{"compound": "SnCSi2O8", "space_group": "Imm2", "method": "MACE-MPA-0 (machine-learned potential)", "lowest optical phonon frequency at Γ (imaginary shown as negative) [cm-1]": 64.38}